[mBJ] M'-yttrium tantalate in P2/c, neutral yttrium-on-tantalum antisite, cell size N_atoms = 24: total magnetic moment per cell = 2 μ_B, maximum site-projected spin moment = 0.707 μ_B
[PBE+D4] sinoite (disilicon dinitride oxide), neutral missing nitrogen atom, cell size N_atoms = 30: total magnetic moment per cell = 1 μ_B, maximum site-projected spin moment = 0.442 μ_B
[LDA] Ruddlesden-Popper barium orthoplumbate in I4/mmm, fluorine incorporated on the oxygen sublattice (2-fold site), 25% F doping (remark: doubtful): total magnetic moment per cell = 0.000 μ_B, maximum site-projected spin moment = 0.000 μ_B
[PBE+D3] InGa3Te2Se2 in P3m1, arsenic incorporated on the selenium sublattice (site 1 of 2), 25% As doping (remark: doubtful): total magnetic moment per cell = 0.000 μ_B, maximum site-projected spin moment = 0.000 μ_B
[PBE] SiO2 in P6322, Bi substituting for Si, 1 in 12: total magnetic moment per cell = 1 μ_B, maximum site-projected spin moment = 0.156 μ_B
[r2SCAN] Rb2ClI in P4/mmm, sulfur incorporated on the chlorine sublattice, substitution level 1/8: total magnetic moment per cell = 1 μ_B, maximum site-projected spin moment = 0.488 μ_B
[PBE] barium zirconium titanium oxide (Ba2ZrTiO6) in Amm2, tantalum incorporated on the titanium sublattice, substitution level 1/4 (remark: doubtful: the moment doesn't fit the electron count, so bands are partly filled on this k-mesh): total magnetic moment per cell = 0.630 μ_B, maximum site-projected spin moment = 0.129 μ_B
[PBE] wurtzite aluminum arsenide, germanium incorporated on the aluminum sublattice, substitution level 1/18 (remark: doubtful): total magnetic moment per cell = 0.430 μ_B, maximum site-projected spin moment = 0.049 μ_B
[LDA] InGa3Se2S2 in P3m1, chlorine incorporated on the sulfur sublattice (next to 3 In), substitution level 1/8 (remark: doubtful): total magnetic moment per cell = 0.000 μ_B, maximum site-projected spin moment = 0.000 μ_B
[r2SCAN+D3(BJ)] Mg3NH3 in Pm-3m, neutral missing magnesium atom, cell size N_atoms = 56 (remark: doubtful): total magnetic moment per cell = 2 μ_B
[LDA] galena (PbS) in Fm-3m, In substituting for Pb, 1 in 16 (remark: doubtful): total magnetic moment per cell = 0.403 μ_B, maximum site-projected spin moment = 0.067 μ_B
[PBE+D3(BJ)] InGaSe2, Cd substituting for In in a sheet, 25% Cd (remark: doubtful: the moment doesn't fit the electron count, so bands are partly filled on this k-mesh): total magnetic moment per cell = 0.875 μ_B, maximum site-projected spin moment = 0.072 μ_B